Computed values

Ni3In2Se2 shandite / r²SCAN / net spin moment: 0.00 Bohr magnetons per atom
Na4Al3Si3O12(O2) (space group P1, no. 1) / r²SCAN (remark: the magnetic order is undecided) / net spin moment: 0.04 Bohr magnetons per atom
NiWN2 (space group P-6m2, no. 187) / PBE / net spin moment: 0.00 Bohr magnetons per atom
CsBaAl2Si2 (space group P-3m1, no. 164) / r²SCAN / net spin moment: 0.00 Bohr magnetons per atom